First-principles data

Task: estimate the r2SCAN meta-GGA result for a (11-20)-oriented surface of hexagonal-diamond germanium (hydrogen-terminated film, 8.0 Å thick) (remark: doubtful: it includes the strain energy of another functional's geometry).
Answer: E_surf with the bulk solid and H2 molecules as reference states 0.366 J/m2

Q: What does DFT (PBE) give for a (110)-oriented surface of silicon-III (hydrogen-terminated film, 9.4 Å thick)?
A: The E_surf with the bulk solid and H2 molecules as reference states is 0.099 J/m2.

Task: estimate the vdW-DF-cx result for a (110)-oriented surface of zinc blende SiGe [F-43m] (hydrogen-terminated film, 7.9 Å thick).
Answer: E_surf with the bulk solid and H2 molecules as reference states 0.303 J/m2